Relaxed structures from a DFT study of these cases:
- a Ga vacancy with added 3 H near the interface of pseudomorphic Al0.25Ga0.75N on GaN(0001)
- a Ga vacancy near the interface of pseudomorphic Al0.25Ga0.75N on GaN(0001)

They can include metastable forms and reference structures, such as a clean host or a free molecule. Learned potentials proposed many of the starting structures, and made any amorphous part.

A periodic cell (Al20Ga139H3N160, charge +2), relaxed in r2SCAN:
322
Lattice="12.7344 0 0 0 11.0283 0 0 0 25.7721" pbc="T T T"
N 0.003 1.841 0.714
N 3.186 1.839 0.669
N 6.369 1.841 0.714
N 9.553 1.839 0.67
N 1.593 4.595 0.714
N 4.779 4.595 0.714
N 7.96 4.595 0.715
N 11.147 4.595 0.716
N 0.003 7.353 0.671
N 3.186 7.355 0.714
N 6.37 7.353 0.671
N 9.553 7.355 0.715
N 1.596 10.109 0.713
N 4.776 10.11 0.714
N 7.962 10.11 0.716
N 11.144 10.11 0.715
Ga 1.6 0.923 1.335
Ga 4.773 0.923 1.335
Ga 7.967 0.923 1.336
Ga 11.141 0.923 1.335
Ga 0.004 3.676 1.347
Ga 3.187 3.671 1.335
Ga 6.37 3.677 1.347
Ga 9.554 3.671 1.336
Ga 1.591 6.437 1.335
Ga 4.784 6.437 1.336
Ga 7.957 6.437 1.336
Ga 11.152 6.437 1.336
Ga 0.004 9.185 1.335
Ga 3.187 9.191 1.347
Ga 6.37 9.185 1.336
Ga 9.554 9.191 1.347
N 1.592 0.92 3.292
N 4.772 0.92 3.293
N 7.959 0.921 3.293
N 11.139 0.92 3.293
N 3.182 3.674 3.293
N 6.365 3.677 3.3
N 9.549 3.674 3.293
N 12.733 3.676 3.3
N 1.588 6.434 3.293
N 4.775 6.435 3.293
N 7.955 6.435 3.293
N 11.143 6.434 3.293
N 3.182 9.19 3.3
N 6.365 9.188 3.293
N 9.549 9.191 3.3
N 12.733 9.188 3.293
Ga 3.18 1.838 3.933
Ga 6.363 1.838 3.929
Ga 9.547 1.838 3.933
Ga 12.731 1.837 3.93
Ga 1.589 4.596 3.93
Ga 4.771 4.596 3.93
Ga 7.956 4.596 3.93
Ga 11.138 4.596 3.93
Ga 3.18 7.352 3.93
Ga 6.364 7.353 3.933
Ga 9.547 7.351 3.93
Ga 12.731 7.353 3.933
Ga 1.587 10.11 3.93
Ga 4.772 10.11 3.93
Ga 7.954 10.11 3.929
Ga 11.14 10.11 3.93
N 3.181 1.838 5.885
N 6.365 1.838 5.883
N 9.549 1.837 5.886
N 12.732 1.837 5.884
N 1.59 4.595 5.884
N 4.773 4.595 5.884
N 7.957 4.595 5.884
N 11.14 4.595 5.884
N 3.181 7.352 5.885
N 6.365 7.352 5.886
N 9.549 7.351 5.884
N 12.732 7.352 5.886
N 1.589 10.109 5.884
N 4.773 10.109 5.884
N 7.957 10.109 5.883
N 11.141 10.109 5.884
Ga 1.591 0.918 6.524
Ga 4.775 0.919 6.522
Ga 7.958 0.918 6.521
Ga 11.143 0.917 6.524
Ga -0.001 3.675 6.524
Ga 3.182 3.676 6.523
Ga 6.367 3.675 6.523
Ga 9.55 3.675 6.524
Ga 1.591 6.432 6.524
Ga 4.774 6.433 6.524
Ga 7.959 6.432 6.524
Ga 11.141 6.432 6.523
Ga -0.001 9.19 6.524
Ga 3.182 9.19 6.523
Ga 6.366 9.19 6.523
Ga 9.55 9.189 6.523
N 1.586 0.917 8.475
N 4.769 0.918 8.473
N 7.954 0.918 8.472
N 11.139 0.916 8.474
N 3.177 3.675 8.474
N 6.362 3.675 8.476
N 9.546 3.674 8.475
N 12.73 3.674 8.477
N 1.585 6.431 8.475
N 4.769 6.433 8.475
N 7.953 6.431 8.475
N 11.137 6.431 8.474
N 3.176 9.189 8.476
N 6.361 9.19 8.475
N 9.546 9.188 8.475
N 12.729 9.188 8.476
Ga 3.176 1.837 9.115
Ga 6.361 1.834 9.114
Ga 9.545 1.835 9.112
Ga 12.727 1.835 9.118
Ga 1.585 4.594 9.118
Ga 4.766 4.594 9.113
Ga 7.954 4.594 9.116
Ga 11.136 4.595 9.116
Ga 9.543 7.349 9.116
Ga 3.174 7.351 9.115
Ga 6.36 7.352 9.114
Ga 12.725 7.35 9.117
Ga 1.582 10.108 9.119
Ga 4.767 10.11 9.114
Ga 7.952 10.109 9.113
Ga 11.136 10.107 9.118
N 3.177 1.837 11.063
N 6.362 1.831 11.064
N 9.548 1.831 11.059
N 12.729 1.833 11.069
N 1.588 4.595 11.069
N 4.765 4.594 11.063
N 7.957 4.593 11.069
N 11.138 4.595 11.065
N 3.173 7.349 11.066
N 9.544 7.346 11.066
N 12.726 7.349 11.065
N 6.361 7.352 11.064
N 1.581 10.108 11.07
N 4.767 10.111 11.063
N 7.954 10.11 11.063
N 11.138 10.105 11.069
Ga 1.588 0.918 11.714
Ga 4.768 0.919 11.709
Ga 7.957 0.917 11.71
Ga 11.138 0.913 11.713
Ga 3.178 3.672 11.711
Ga 6.359 3.67 11.69
Ga 9.553 3.666 11.702
Ga 12.73 3.673 11.702
Ga 1.582 6.432 11.714
Ga 4.766 6.431 11.7
Ga 7.955 6.432 11.71
Ga 11.136 6.431 11.717
Ga 3.177 9.189 11.701
Ga 6.362 9.196 11.698
Ga 9.544 9.184 11.704
Ga 12.728 9.184 11.716
N 6.355 3.668 13.633
N 12.731 3.671 13.645
N 3.175 9.188 13.645
N 9.539 9.183 13.643
N 1.618 0.934 13.669
N 4.737 0.938 13.665
N 7.985 0.935 13.666
N 11.11 0.928 13.667
N 3.179 3.64 13.667
N 9.554 3.629 13.655
N 1.551 6.449 13.669
N 4.79 6.448 13.655
N 7.912 6.443 13.672
N 11.162 6.443 13.667
N 12.726 9.149 13.671
N 6.357 9.167 13.65
Ga 7.957 4.578 14.232
Al 6.346 7.364 14.215
Al 3.176 1.838 14.274
Ga 6.361 1.833 14.284
Al 9.551 1.828 14.27
Ga 12.729 1.833 14.29
Ga 1.585 4.593 14.289
Ga 4.77 4.594 14.281
Ga 11.139 4.593 14.288
Ga 9.534 7.344 14.332
Al 12.719 7.347 14.281
Ga 3.17 7.352 14.287
Ga 1.581 10.106 14.29
Ga 4.764 10.113 14.282
Ga 7.955 10.107 14.286
Ga 11.13 10.098 14.294
N 6.275 7.425 16.116
N 3.18 1.842 16.167
N 9.559 1.82 16.164
N 0.002 1.875 16.244
N 6.365 1.869 16.241
N 7.943 4.456 16.192
N 1.564 4.578 16.243
N 4.809 4.579 16.239
N 11.179 4.573 16.244
N 0.008 7.345 16.174
N 3.187 7.387 16.242
N 9.615 7.426 16.231
N 1.618 10.09 16.244
N 4.731 10.104 16.238
N 7.986 10.095 16.243
N 11.114 10.096 16.247
H 7.175 7.04 16.401
H 8.068 5.431 16.455
Ga 1.597 0.921 16.849
Ga 4.761 0.928 16.848
Ga 7.969 0.922 16.849
Al 0.006 3.677 16.846
Ga 3.18 3.669 16.849
Al 3.178 9.192 16.845
Al 9.547 9.173 16.849
Ga 12.728 9.177 16.849
Ga 11.145 0.915 16.852
Ga 9.596 3.629 16.852
Al 6.343 3.656 16.852
Ga 1.584 6.435 16.851
Ga 4.763 6.425 16.859
Ga 11.119 6.442 16.851
Ga 6.355 9.238 16.855
H 8.089 6.519 17.908
N 0.005 3.678 18.738
N 6.372 3.681 18.737
N 3.187 9.192 18.737
N 9.555 9.197 18.748
N 1.629 0.94 18.806
N 4.745 0.943 18.805
N 7.995 0.941 18.807
N 11.116 0.942 18.808
N 3.19 3.642 18.806
N 9.559 3.636 18.804
N 1.568 6.452 18.808
N 4.817 6.455 18.806
N 11.185 6.451 18.815
N 0.003 9.153 18.808
N 6.369 9.16 18.804
N 7.948 6.464 18.917
Ga 0.006 1.847 19.412
Al 3.186 1.841 19.411
Ga 6.37 1.842 19.413
Al 9.557 1.834 19.414
Ga 1.591 4.593 19.413
Ga 4.784 4.594 19.418
Ga 7.964 4.562 19.426
Ga 11.158 4.595 19.416
Al 0.011 7.353 19.41
Ga 3.184 7.363 19.413
Al 6.348 7.376 19.428
Ga 1.599 10.108 19.41
Ga 4.766 10.114 19.414
Ga 7.971 10.111 19.418
Ga 11.145 10.113 19.413
Ga 9.604 7.388 19.45
N 3.188 1.841 21.3
N 9.555 1.841 21.303
N 0.007 7.354 21.302
N 6.373 7.356 21.308
N 0.005 1.878 21.371
N 6.371 1.879 21.37
N 1.564 4.578 21.372
N 4.814 4.579 21.372
N 7.932 4.578 21.374
N 11.18 4.578 21.374
N 3.191 7.392 21.371
N 9.564 7.396 21.395
N 1.629 10.092 21.37
N 4.747 10.093 21.371
N 7.996 10.093 21.375
N 11.115 10.094 21.373
Ga 1.603 0.924 21.971
Ga 4.772 0.926 21.973
Ga 7.969 0.926 21.974
Ga 11.142 0.926 21.974
Al 0.006 3.677 21.974
Ga 3.187 3.67 21.973
Al 6.37 3.678 21.977
Ga 9.558 3.669 21.978
Ga 1.592 6.438 21.973
Ga 4.785 6.438 21.977
Ga 7.96 6.44 21.981
Ga 11.162 6.437 21.982
Ga 0.006 9.185 21.972
Al 3.188 9.193 21.973
Ga 6.371 9.189 21.978
Al 9.557 9.199 21.984
N 1.629 0.94 23.931
N 4.744 0.941 23.931
N 7.996 0.942 23.933
N 11.111 0.941 23.933
N 3.187 3.638 23.932
N 9.553 3.638 23.935
N 0.003 3.678 23.87
N 6.37 3.678 23.87
N 1.561 6.455 23.932
N 4.813 6.455 23.934
N 7.928 6.455 23.936
N 11.182 6.454 23.938
N 0.003 9.152 23.932
N 3.186 9.192 23.868
N 6.37 9.153 23.935
N 9.553 9.195 23.876
Ga 0.003 1.843 24.529
Al 3.185 1.839 24.538
Ga 6.369 1.844 24.53
Al 9.553 1.839 24.54
Ga 1.591 4.595 24.529
Ga 4.781 4.594 24.53
Ga 7.958 4.594 24.532
Ga 11.15 4.593 24.532
Al 0.004 7.354 24.541
Ga 3.186 7.358 24.53
Al 6.369 7.354 24.541
Ga 9.555 7.359 24.532
Ga 1.598 10.109 24.528
Ga 4.773 10.11 24.53
Ga 7.964 10.111 24.533
Ga 11.143 10.11 24.531

A periodic cell (Al20Ga139H3N160, charge +2), relaxed in r2SCAN:
322
Lattice="12.7344 0 0 0 11.0283 0 0 0 25.7721" pbc="T T T"
N 0.001 1.84 0.713
N 3.184 1.838 0.668
N 6.368 1.84 0.713
N 9.551 1.839 0.668
N 1.591 4.594 0.713
N 4.778 4.594 0.712
N 7.958 4.595 0.711
N 11.144 4.594 0.713
N 0 7.352 0.668
N 3.185 7.354 0.713
N 6.368 7.352 0.666
N 9.551 7.354 0.711
N 1.594 10.108 0.713
N 4.775 10.108 0.713
N 7.961 10.108 0.712
N 11.141 10.108 0.713
Ga 1.598 0.922 1.335
Ga 4.771 0.922 1.334
Ga 7.966 0.922 1.334
Ga 11.139 0.922 1.334
Ga 0.001 3.676 1.346
Ga 3.185 3.67 1.334
Ga 6.369 3.676 1.345
Ga 9.552 3.67 1.334
Ga 1.588 6.436 1.334
Ga 4.782 6.436 1.334
Ga 7.955 6.436 1.334
Ga 11.149 6.436 1.334
Ga 0.001 9.184 1.335
Ga 3.185 9.19 1.346
Ga 6.369 9.183 1.334
Ga 9.552 9.19 1.346
N 1.593 0.921 3.292
N 4.773 0.921 3.292
N 7.96 0.92 3.292
N 11.139 0.921 3.292
N 3.183 3.675 3.292
N 6.367 3.677 3.299
N 9.55 3.675 3.292
N 12.733 3.677 3.299
N 1.589 6.435 3.292
N 4.777 6.435 3.292
N 7.956 6.435 3.292
N 11.143 6.435 3.292
N -0.001 9.189 3.292
N 3.183 9.191 3.299
N 6.367 9.188 3.292
N 9.55 9.19 3.299
Ga 3.181 1.839 3.932
Ga 6.365 1.838 3.929
Ga 9.548 1.839 3.933
Ga 12.732 1.838 3.929
Ga 1.59 4.596 3.929
Ga 4.772 4.596 3.93
Ga 7.957 4.597 3.93
Ga 11.139 4.596 3.93
Ga 3.181 7.352 3.929
Ga 6.365 7.353 3.933
Ga 9.548 7.352 3.93
Ga 12.732 7.353 3.933
Ga 1.588 10.111 3.929
Ga 4.774 10.11 3.929
Ga 7.956 10.11 3.93
Ga 11.141 10.11 3.93
N 0 1.838 5.884
N 3.184 1.839 5.885
N 6.368 1.839 5.884
N 9.551 1.839 5.886
N 1.592 4.596 5.883
N 4.776 4.596 5.884
N 7.96 4.596 5.885
N 11.142 4.596 5.885
N 0 7.353 5.886
N 3.184 7.352 5.884
N 6.368 7.353 5.887
N 9.551 7.352 5.885
N 1.592 10.11 5.883
N 4.776 10.11 5.884
N 7.959 10.11 5.884
N 11.143 10.11 5.884
Ga 1.593 0.919 6.523
Ga 4.777 0.919 6.523
Ga 7.96 0.919 6.524
Ga 11.144 0.919 6.524
Ga 0.002 3.676 6.523
Ga 3.185 3.677 6.523
Ga 6.369 3.677 6.525
Ga 9.552 3.677 6.525
Ga 1.594 6.433 6.523
Ga 4.777 6.433 6.525
Ga 7.961 6.433 6.526
Ga 11.143 6.433 6.525
Ga 0.002 9.191 6.523
Ga 3.185 9.191 6.523
Ga 6.369 9.191 6.525
Ga 9.552 9.19 6.525
N 1.591 0.92 8.474
N 4.774 0.921 8.475
N 7.958 0.92 8.475
N 11.142 0.92 8.475
N -0.001 3.678 8.477
N 3.182 3.678 8.475
N 6.367 3.678 8.479
N 9.549 3.678 8.477
N 1.591 6.434 8.475
N 4.775 6.435 8.477
N 7.958 6.434 8.479
N 11.141 6.435 8.477
N -0.001 9.192 8.475
N 3.182 9.192 8.476
N 6.366 9.191 8.477
N 9.55 9.191 8.479
Ga 3.181 1.84 9.114
Ga 6.365 1.838 9.117
Ga 9.549 1.839 9.114
Ga 12.733 1.839 9.116
Ga 1.591 4.597 9.116
Ga 4.771 4.597 9.116
Ga 7.958 4.597 9.119
Ga 11.14 4.597 9.117
Ga 3.181 7.353 9.116
Ga 6.365 7.354 9.117
Ga 9.549 7.353 9.119
Ga 12.732 7.354 9.114
Ga 1.588 10.112 9.116
Ga 4.773 10.112 9.116
Ga 7.956 10.112 9.116
Ga 11.142 10.112 9.116
N 0 1.838 11.068
N 3.182 1.84 11.063
N 6.366 1.836 11.069
N 9.55 1.839 11.064
N 1.593 4.598 11.068
N 4.771 4.597 11.069
N 7.96 4.598 11.075
N 11.14 4.598 11.069
N 0 7.354 11.063
N 3.182 7.352 11.067
N 6.367 7.354 11.07
N 9.55 7.351 11.075
N 1.588 10.113 11.068
N 4.775 10.113 11.068
N 7.956 10.113 11.069
N 11.145 10.112 11.069
Ga 1.593 0.921 11.711
Ga 4.771 0.922 11.71
Ga 7.96 0.922 11.711
Ga 11.143 0.922 11.71
Ga 0.001 3.677 11.7
Ga 3.182 3.675 11.711
Ga 6.364 3.675 11.699
Ga 9.553 3.673 11.709
Ga 1.59 6.435 11.709
Ga 4.772 6.434 11.707
Ga 7.957 6.435 11.712
Ga 11.147 6.434 11.709
Ga 0.001 9.19 11.711
Ga 3.182 9.192 11.699
Ga 6.365 9.195 11.707
Ga 9.551 9.195 11.698
N 6.364 3.676 13.646
N 12.733 3.679 13.645
N 3.181 9.192 13.644
N 9.551 9.194 13.646
N 1.621 0.939 13.668
N 4.741 0.94 13.666
N 7.988 0.938 13.67
N 11.113 0.939 13.666
N 3.182 3.643 13.668
N 9.551 3.64 13.669
N 1.56 6.452 13.665
N 4.801 6.452 13.665
N 7.927 6.452 13.689
N 11.174 6.453 13.668
N 0 9.157 13.668
N 6.364 9.16 13.666
Al 6.358 7.358 14.244
Ga 0 1.841 14.287
Al 3.18 1.841 14.274
Ga 6.362 1.835 14.285
Al 9.552 1.835 14.273
Ga 1.59 4.598 14.287
Ga 4.772 4.596 14.286
Ga 7.957 4.592 14.264
Ga 11.143 4.596 14.285
Al 0.003 7.355 14.272
Ga 3.177 7.355 14.284
Ga 9.553 7.356 14.264
Ga 1.59 10.113 14.288
Ga 4.768 10.114 14.284
Ga 7.957 10.111 14.287
Ga 11.146 10.114 14.285
N 6.263 7.413 16.145
N 3.178 1.842 16.167
N 9.557 1.823 16.166
N 0.003 1.879 16.242
N 6.356 1.855 16.241
N 7.926 4.444 16.221
N 1.559 4.582 16.242
N 4.802 4.577 16.244
N 11.174 4.578 16.244
N 0.012 7.358 16.165
N 3.172 7.392 16.24
N 9.664 7.455 16.221
N 1.622 10.096 16.242
N 4.731 10.099 16.239
N 7.989 10.092 16.244
N 11.126 10.104 16.24
H 7.051 6.96 16.6
H 7.942 5.366 16.654
H 8.872 6.98 16.652
Al 0.006 3.676 16.847
Al 3.176 9.193 16.847
Ga 1.596 0.925 16.851
Ga 4.753 0.921 16.853
Ga 7.963 0.926 16.854
Ga 11.149 0.925 16.853
Al 6.324 3.634 16.862
Ga 9.589 3.63 16.866
Ga 3.173 3.667 16.852
Ga 1.586 6.439 16.852
Ga 4.731 6.423 16.868
Ga 11.201 6.425 16.867
Ga 0.006 9.187 16.852
Ga 6.351 9.235 16.867
Al 9.567 9.247 16.863
N -0.001 3.678 18.738
N 6.361 3.671 18.742
N 3.181 9.191 18.738
N 9.553 9.198 18.742
N 1.623 0.94 18.807
N 4.738 0.939 18.808
N 7.99 0.939 18.808
N 11.111 0.939 18.808
N 3.18 3.64 18.807
N 9.554 3.633 18.81
N 1.557 6.454 18.808
N 4.8 6.453 18.809
N 11.18 6.453 18.81
N 0 9.153 18.807
N 6.362 9.16 18.809
N 7.925 6.452 18.887
Ga 0 1.847 19.414
Al 3.18 1.84 19.412
Ga 6.365 1.841 19.417
Al 9.55 1.835 19.416
Ga 1.584 4.594 19.413
Ga 4.778 4.592 19.416
Ga 7.952 4.612 19.392
Ga 11.148 4.593 19.416
Al 6.374 7.348 19.398
Ga 9.532 7.349 19.394
Al 0.001 7.356 19.416
Ga 3.179 7.363 19.417
Ga 1.596 10.109 19.413
Ga 4.763 10.108 19.417
Ga 7.963 10.106 19.416
Ga 11.14 10.108 19.418
N 3.182 1.839 21.302
N 9.551 1.836 21.304
N 0.001 7.354 21.304
N 6.359 7.357 21.306
N 0 1.877 21.371
N 6.365 1.873 21.373
N 1.558 4.577 21.371
N 4.806 4.577 21.372
N 7.926 4.569 21.374
N 11.175 4.577 21.373
N 3.181 7.391 21.373
N 9.557 7.393 21.375
N 1.624 10.092 21.371
N 4.739 10.092 21.373
N 7.99 10.091 21.373
N 11.112 10.093 21.373
Ga 1.597 0.923 21.972
Ga 4.766 0.923 21.973
Ga 7.964 0.923 21.974
Ga 11.138 0.924 21.974
Al 0 3.676 21.974
Ga 3.181 3.669 21.972
Al 6.364 3.674 21.97
Ga 9.55 3.668 21.97
Ga 1.584 6.437 21.974
Ga 4.777 6.437 21.971
Ga 7.952 6.437 21.953
Ga 11.149 6.438 21.971
Ga 0 9.184 21.974
Al 3.181 9.191 21.975
Ga 6.365 9.186 21.971
Al 9.552 9.193 21.971
N 1.625 0.94 23.931
N 4.739 0.94 23.932
N 7.992 0.939 23.932
N 11.107 0.939 23.932
N 3.182 3.637 23.931
N 9.55 3.637 23.931
N -0.001 3.676 23.869
N 6.366 3.676 23.867
N 1.556 6.453 23.932
N 4.808 6.453 23.931
N 7.924 6.453 23.924
N 11.176 6.453 23.932
N -0.001 9.151 23.932
N 3.182 9.191 23.87
N 6.365 9.152 23.931
N 9.55 9.191 23.868
Al 3.182 1.839 24.538
Ga 6.365 1.842 24.528
Al 9.55 1.838 24.538
Ga 12.733 1.842 24.529
Ga 1.587 4.594 24.529
Ga 4.777 4.593 24.527
Ga 7.954 4.595 24.525
Ga 11.145 4.593 24.527
Al -0.001 7.353 24.538
Ga 3.181 7.357 24.529
Al 6.367 7.352 24.533
Ga 9.548 7.356 24.525
Ga 1.593 10.108 24.529
Ga 4.769 10.108 24.528
Ga 7.961 10.107 24.528
Ga 11.138 10.108 24.529

A periodic cell (Al20Ga139H3N160, charge +2), relaxed in r2SCAN:
322
Lattice="12.7344 0 0 0 11.0283 0 0 0 25.7721" pbc="T T T"
N 0.001 1.84 0.716
N 3.185 1.838 0.67
N 6.368 1.841 0.716
N 9.551 1.836 0.674
N 1.591 4.595 0.717
N 4.778 4.595 0.717
N 7.958 4.595 0.716
N 11.146 4.595 0.72
N 0.001 7.352 0.67
N 3.184 7.355 0.715
N 6.367 7.354 0.67
N 9.552 7.355 0.715
N 1.595 10.109 0.714
N 4.775 10.11 0.712
N 7.961 10.109 0.713
N 11.142 10.108 0.714
Ga 1.598 0.922 1.339
Ga 4.771 0.922 1.34
Ga 7.965 0.921 1.342
Ga 11.139 0.921 1.34
Ga 3.184 3.669 1.34
Ga 9.552 3.67 1.34
Ga 1.587 6.437 1.339
Ga 4.781 6.438 1.339
Ga 7.955 6.437 1.339
Ga 11.149 6.438 1.341
Ga 0.001 9.184 1.338
Ga 3.185 9.191 1.35
Ga 6.368 9.185 1.339
Ga 0.002 3.675 1.353
Ga 6.368 3.677 1.352
Ga 9.552 9.191 1.35
N 1.592 0.92 3.294
N 4.772 0.92 3.295
N 7.959 0.92 3.296
N 11.139 0.92 3.295
N 3.182 3.674 3.295
N 6.366 3.676 3.303
N 9.549 3.674 3.295
N 12.733 3.676 3.303
N 1.588 6.435 3.294
N 4.776 6.435 3.294
N 7.955 6.435 3.294
N 11.143 6.435 3.295
N 3.183 9.191 3.3
N 6.366 9.189 3.293
N 9.549 9.191 3.301
N 12.733 9.189 3.293
Ga 3.18 1.839 3.936
Ga 6.364 1.838 3.933
Ga 9.548 1.839 3.936
Ga 12.731 1.838 3.933
Ga 1.589 4.597 3.932
Ga 4.771 4.597 3.932
Ga 7.957 4.597 3.933
Ga 11.139 4.597 3.932
Ga 3.18 7.353 3.932
Ga 6.364 7.353 3.935
Ga 9.547 7.353 3.932
Ga 12.731 7.354 3.935
Ga 1.588 10.111 3.931
Ga 4.774 10.111 3.932
Ga 7.955 10.11 3.933
Ga 11.14 10.11 3.932
N 3.182 1.837 5.887
N 6.366 1.837 5.886
N 9.55 1.837 5.888
N 12.733 1.837 5.886
N 1.591 4.594 5.885
N 4.774 4.594 5.886
N 7.958 4.595 5.886
N 11.141 4.595 5.886
N 3.182 7.351 5.885
N 6.366 7.351 5.887
N 9.549 7.351 5.886
N 12.733 7.352 5.887
N 1.59 10.108 5.884
N 4.775 10.108 5.886
N 7.957 10.108 5.887
N 11.142 10.108 5.886
Ga 1.591 0.917 6.524
Ga 4.776 0.917 6.524
Ga 7.958 0.918 6.525
Ga 11.143 0.917 6.524
Ga -0.001 3.675 6.523
Ga 3.183 3.675 6.523
Ga 6.367 3.675 6.524
Ga 9.55 3.675 6.524
Ga 1.592 6.432 6.523
Ga 4.775 6.432 6.524
Ga 7.959 6.432 6.524
Ga 11.142 6.432 6.524
Ga 0 9.19 6.524
Ga 3.183 9.189 6.523
Ga 6.367 9.189 6.524
Ga 9.551 9.189 6.525
N 1.588 0.917 8.475
N 4.773 0.917 8.476
N 7.956 0.918 8.477
N 11.14 0.918 8.476
N 3.18 3.675 8.475
N 6.364 3.674 8.479
N 9.548 3.675 8.476
N 12.731 3.674 8.477
N 1.588 6.431 8.474
N 4.772 6.431 8.476
N 7.957 6.432 8.477
N 11.139 6.432 8.475
N 3.18 9.189 8.476
N 6.364 9.189 8.476
N 9.548 9.189 8.479
N 12.731 9.19 8.475
Ga 3.178 1.837 9.111
Ga 6.363 1.836 9.116
Ga 9.547 1.838 9.113
Ga 12.73 1.836 9.116
Ga 1.587 4.595 9.113
Ga 4.769 4.594 9.113
Ga 7.956 4.595 9.114
Ga 11.137 4.595 9.114
Ga 9.547 7.35 9.116
Ga 3.178 7.351 9.112
Ga 6.363 7.351 9.113
Ga 12.73 7.352 9.112
Ga 1.586 10.109 9.115
Ga 4.771 10.108 9.113
Ga 7.954 10.109 9.114
Ga 11.14 10.11 9.116
N 3.179 1.833 11.06
N 6.364 1.831 11.072
N 9.549 1.836 11.064
N 12.731 1.833 11.069
N 1.589 4.593 11.066
N 4.768 4.591 11.066
N 7.958 4.593 11.069
N 11.138 4.594 11.067
N 3.178 7.348 11.064
N 6.364 7.349 11.065
N 9.548 7.346 11.071
N 12.732 7.351 11.062
N 1.586 10.108 11.068
N 4.773 10.106 11.066
N 7.955 10.107 11.068
N 11.142 10.109 11.069
Ga 1.589 0.916 11.707
Ga 4.768 0.915 11.702
Ga 7.961 0.916 11.706
Ga 11.139 0.918 11.709
Ga 3.176 3.668 11.702
Ga 6.364 3.674 11.695
Ga 9.549 3.673 11.708
Ga 12.731 3.672 11.697
Ga 1.586 6.43 11.704
Ga 4.769 6.43 11.696
Ga 7.956 6.43 11.706
Ga 11.145 6.43 11.705
Ga 3.179 9.187 11.695
Ga 6.364 9.188 11.703
Ga 9.55 9.189 11.695
Ga 12.732 9.186 11.708
N 6.359 3.671 13.644
N 12.729 3.671 13.643
N 3.178 9.185 13.642
N 9.55 9.185 13.643
N 1.617 0.931 13.665
N 4.735 0.927 13.661
N 7.991 0.93 13.667
N 11.108 0.934 13.668
N 3.171 3.632 13.66
N 9.552 3.64 13.663
N 1.556 6.445 13.663
N 4.795 6.447 13.654
N 7.925 6.45 13.673
N 11.174 6.446 13.664
N 6.363 9.151 13.664
N 12.731 9.151 13.666
Al 6.355 7.346 14.235
Al 3.175 1.831 14.265
Ga 6.362 1.822 14.258
Al 9.549 1.84 14.273
Ga 12.73 1.834 14.282
Ga 1.583 4.591 14.28
Ga 4.758 4.592 14.258
Ga 7.959 4.6 14.302
Ga 11.139 4.591 14.284
Al -0.001 7.349 14.267
Ga 3.172 7.348 14.276
Ga 9.55 7.345 14.259
Ga 1.587 10.105 14.282
Ga 4.768 10.102 14.278
Ga 7.957 10.101 14.279
Ga 11.142 10.108 14.282
N 6.274 7.377 16.139
N 3.176 1.828 16.163
N 6.346 1.814 16.222
N 9.561 1.824 16.17
N 0.002 1.868 16.24
N 7.915 4.419 16.203
N 1.554 4.572 16.238
N 4.783 4.564 16.22
N 11.173 4.57 16.244
N 0.01 7.351 16.162
N 3.169 7.382 16.236
N 9.644 7.424 16.219
N 1.621 10.087 16.239
N 4.739 10.074 16.239
N 7.989 10.08 16.241
N 11.117 10.09 16.239
H 7.049 6.834 16.522
H 8.871 6.868 16.588
Al 6.337 3.615 16.713
Ga 1.592 0.914 16.844
Ga 4.747 0.9 16.833
Ga 7.972 0.918 16.827
Ga 11.147 0.918 16.848
Ga 3.166 3.656 16.835
Ga 9.538 3.679 16.847
Al 12.732 3.666 16.838
Ga 1.581 6.43 16.845
Ga 4.729 6.412 16.846
Ga 0.003 9.179 16.846
Al 3.175 9.182 16.839
Ga 11.194 6.416 16.856
Ga 6.366 9.197 16.857
Al 9.559 9.217 16.853
H 6.57 4.764 18.363
N 0.007 3.668 18.732
N 6.338 3.799 18.669
N 3.187 9.199 18.732
N 9.552 9.195 18.737
N 1.63 0.934 18.802
N 11.12 0.928 18.805
N 4.756 0.965 18.797
N 7.997 0.953 18.793
N 3.162 3.632 18.799
N 9.59 3.618 18.811
N 4.798 6.446 18.803
N 11.183 6.449 18.807
N 1.56 6.452 18.804
N 0.004 9.149 18.803
N 6.368 9.151 18.806
N 7.927 6.422 18.941
Ga 0.006 1.839 19.414
Al 3.176 1.838 19.412
Ga 6.386 1.786 19.424
Al 9.574 1.826 19.415
Ga 1.572 4.595 19.413
Ga 11.182 4.591 19.418
Al 6.369 7.346 19.412
Al 0.004 7.355 19.414
Ga 3.175 7.372 19.413
Ga 9.546 7.356 19.395
Ga 1.596 10.106 19.412
Ga 4.77 10.106 19.412
Ga 7.968 10.099 19.413
Ga 11.146 10.101 19.415
Ga 4.677 4.615 19.457
Ga 8.137 4.629 19.515
N 3.185 1.842 21.298
N 9.559 1.835 21.302
N 6.371 1.895 21.347
N 0.004 7.352 21.301
N 6.36 7.357 21.311
N 0.004 1.877 21.37
N 1.561 4.578 21.37
N 4.803 4.578 21.381
N 7.946 4.562 21.421
N 11.181 4.576 21.375
N 3.184 7.394 21.368
N 9.559 7.394 21.374
N 1.627 10.091 21.368
N 4.745 10.1 21.365
N 7.992 10.098 21.366
N 11.115 10.09 21.369
Ga 1.599 0.921 21.977
Ga 4.764 0.929 21.974
Ga 7.976 0.927 21.979
Ga 11.146 0.918 21.979
Al 0.006 3.675 21.981
Ga 3.173 3.665 21.99
Al 6.366 3.683 21.986
Ga 9.579 3.652 22.009
Ga 1.586 6.439 21.978
Ga 4.776 6.447 21.987
Ga 11.154 6.439 21.978
Ga 7.956 6.453 21.979
Ga 0.004 9.182 21.977
Al 3.184 9.195 21.976
Ga 6.367 9.191 21.977
Al 9.556 9.196 21.975
N 1.629 0.94 23.931
N 4.745 0.944 23.925
N 7.993 0.944 23.928
N 11.11 0.939 23.933
N 3.183 3.637 23.937
N 0.002 3.677 23.871
N 6.366 3.678 23.871
N 1.559 6.454 23.932
N 4.809 6.455 23.936
N 7.925 6.456 23.934
N 11.178 6.454 23.934
N 0.002 9.151 23.931
N 3.186 9.193 23.866
N 6.368 9.154 23.93
N 9.551 9.193 23.867
N 9.558 3.634 23.951
Ga 0.002 1.843 24.536
Al 3.184 1.838 24.545
Ga 6.368 1.844 24.539
Ga 1.587 4.596 24.538
Ga 4.778 4.595 24.539
Ga 7.957 4.596 24.537
Ga 11.153 4.596 24.543
Al 0.001 7.354 24.543
Ga 3.182 7.361 24.536
Al 6.368 7.355 24.544
Ga 9.552 7.359 24.535
Ga 1.596 10.108 24.533
Ga 4.772 10.11 24.533
Ga 7.964 10.109 24.534
Ga 11.141 10.107 24.534
Al 9.554 1.834 24.551
